First-principles data

TDMAT on clean Cu(100) (coverage 0.99 per nm², intact) was studied in vdW-DF2 (remark: the same calculation in r2SCAN+rVV10 missed its lab check), where its adsorbate binding energy E$_{b}$ (more negative = stronger binding) equals -0.65 eV. Ni(CH$_{2}$CHCH$_{2}$)$_{2}$ on Cl-precovered (5.7 nm⁻²) Ni-terminated δ-Ni$_{2}$Si(100), b<a<c (1.05 nm² cell) was studied in optB88-vdW//rev-vdW-DF2 (remark: the same calculation in rev-vdW-DF2 missed its lab check on clean surfaces), where its adsorption energy ΔE$_{ads}$ (exothermic negative) equals -1.70 eV. C$_{2}$H$_{5}$-precovered Mo(110) (3.6 C$_{2}$H$_{5}$ per nm²) with adsorbed MoF$_{5}$ (1.12 nm² cell) was studied in rev-vdW-DF2 (remark: this method missed its lab check on clean surfaces; it may split as it lands), where its adsorption energy ΔE$_{ads}$ (exothermic negative) equals -4.26 eV. SiH$_{3}$CH$_{3}$ on Mo$_{3}$Si(110) with Si termination and an F precoverage of 17.7 per nm² (1.35 nm² cell) was studied in r2SCAN+rVV10//rev-vdW-DF2 (remark: the same calculation in rev-vdW-DF2 missed its lab check on clean surfaces; the surface itself rearranges), where its adsorption energy ΔE$_{ads}$ (exothermic negative) equals -0.25 eV. Within r2SCAN+rVV10//rev-vdW-DF2, (CH3)3CNH2 adsorbed on Hf/N-terminated HfN(100) (remark: the same calculation in rev-vdW-DF2 missed its lab check) is found to have an adsorption energy ΔE$_{ads}$ (exothermic negative) of -1.45 eV and a ΔE$_{f}$ (vs. CH$_{4}$(g), NH$_{3}$(g), H$_{2}$(g)) of 1.48 eV. atomic I adsorbed on Si-terminated MnP-type RhSi(011) (axes b < a < c) precovered with 8.8 I per nm² (1.58 nm² cell) was studied in optB88-vdW//rev-vdW-DF2 (remark: the same calculation in rev-vdW-DF2 missed its lab check on clean surfaces; the layer rearranges into a higher form than its reference, and a lower one may exist), where its adsorption energy ΔE$_{ads}$ (exothermic negative) equals -1.04 eV and its change in adsorption energy relative to the clean surface (positive = weaker binding) equals 1.50 eV. aniline adsorbed on α-cristobalite SiO2(101) with 4.9 Cl per nm² (coverage 0.61 per nm², intact) was studied in r2SCAN+rVV10 (remark: not checked against measurements), where its adsorbate binding energy E$_{b}$ (more negative = stronger binding) equals -0.42 eV. Ni(CH2CHCH2)2 adsorbed on Al/Ni-terminated NiAl(110) precovered with 5.3 C2H5 per nm² (0.94 nm² cell) was studied in rev-vdW-DF2 (remark: this method missed its lab check on clean surfaces; the layer has a lower arrangement that the search missed), where its adsorption energy ΔE$_{ads}$ (exothermic negative) equals -0.47 eV. Within r2SCAN+rVV10//rev-vdW-DF2, SiH$_{3}$CH$_{3}$ on the Ni/Si-terminated (111) surface of NiSi at an initial CH$_{2}$CHCH$_{2}$ coverage of 1.7 nm⁻² (1.16 nm² cell) (remark: the same calculation in rev-vdW-DF2 missed its lab check on clean surfaces) is found to have an adsorption energy ΔE$_{ads}$ (exothermic negative) of -0.38 eV and a change in adsorption energy relative to the clean surface (positive = weaker binding) of 0.03 eV. MeOH adsorbed on bare InAs(110) (coverage 0.64 per nm², intact) was studied in r2SCAN+rVV10 (remark: this method missed its lab check), where its adsorbate binding energy E$_{b}$ (more negative = stronger binding) equals -0.93 eV. Within r2SCAN+rVV10//rev-vdW-DF2, atomic Cl on Si-terminated tetragonal MoSi$_{2}$(112) with 2.4 (CH$_{3}$)$_{3}$CN per nm² preadsorbed (1.65 nm² cell) (remark: the same calculation in rev-vdW-DF2 missed its lab check on clean surfaces) is found to have an adsorption energy ΔE$_{ads}$ (exothermic negative) of -3.84 eV. Within rev-vdW-DF2//r2SCAN+rVV10, OH on F-passivated α-Al$_{2}$O$_{3}$(0001) with 5.1 terminal and 5.1 bridging F per nm² (coverage 0.73 per nm², intact) (remark: not checked against measurements) is found to have an adsorbate binding energy E$_{b}$ (more negative = stronger binding) of -1.08 eV.